Compound; Case; Functional; Remark; Result
tetragonal polymorph of ZrO2 (P42/nmc) with 9.38% of its cation sites taken by Al and 9.38% by V; fully relaxed, single Zr26Al3V3O64 SQS; HSE06 on r²SCAN+rVV10 geometries; "not checked against measurements; the tetragonal cell is distorted, and is tetragonal only on average"; computed E_g (counting any defect levels) 3.77 eV
aqueous cleavage of the Hf-O bond of Hf(OH)3-OY(OH)2(H2O) (a cluster model of doped or mixed HfO2) by HF with H3O⁺; pathway with the new ligand coordinating to the metal first, 3 additional explicit waters, preformed etchant complex at 1 mol/L; r²SCAN-D4/SMD//B3LYP-D4; "this method missed its lab check; the metal has fewer neighbors than in many solids, so may react far more easily than its film; the metal may hold too few waters; ωB97M-V's barriers on metals are below measured ones; forms with a further bridge, which can be much lower, were left out"; "ΔG‡ at 25 °C (maximum rise in G from the reactants or any prior minimum) 38.8 kJ mol⁻¹; log₁₀(k_TST/s⁻¹) per bond (25 °C, [preassociated etchant] = 1 M) 6.0"